DFT results

* Pd5Ag4 (space group C2/m): EAM (force field) (remark: without LO-TO splitting) ω_max(Γ) 192 cm⁻¹
* V7Ni (space group I4/mmm): MEAM (force field) (remark: without LO-TO splitting) ω_max(Γ) 301 cm⁻¹
* CdHg3S4 (space group P-43m): HSE06 hybrid DFT me* 0.08 m_0
* Mn3CdGe2 (space group P6/mmm): SevenNet-0 (machine-learned potential) elastic constant C44 55.21 GPa, Voigt-Reuss-Hill Poisson ratio ν_VRH 0.286, longitudinal acoustic velocity (polycrystalline average) 4.387 km s⁻¹, polycrystalline transverse sound velocity 2.402 km s⁻¹, θD from elastic constants 313.0 K
* YIn5AlN7 (space group R3m): GW (G₀W₀@PBEsol) theoretical band-gap energy 1.2 eV
* Pt2NiAl3 (space group Ibam): GGA-PBEsol theoretical band-gap energy 0.0 eV
* Mo2Br7Cl (space group Cm): TASK magnetic moment 0.2 μ_B/atom
* PbMoF6 (space group P312): PBEsol+SOC (remark: doubtful: it includes the strain energy of another functional's geometry) ΔE relative to R-3m -20.99 meV per atom